Simulation summary

- copper diffusing through bulk aluminum: DFT (PBEsol) (remark: the same calculation in r2SCAN missed its lab check) energy barrier for migration of the pair formed by Cu on an Al site and an Al vacancy 0.59 eV